## OH-terminated amorphous SiO2 (4.1 OH nm⁻²), HfI4 adsorbed on a full inhibitor layer of bis(dimethylamino)dimethylsilane (bound by SiMe2(NMe2)2 + H* → SiC4H12N* + C2H7N; 2.1 per nm²), in-plane cell area 1.45 nm²
rev-vdW-DF2//r2SCAN+rVV10 results
remark: not checked against measurements; one patch of a glass that a learned potential made; the slab has a lower form
ΔE_ads for the molecularly adsorbed state (negative = stable): -0.26 eV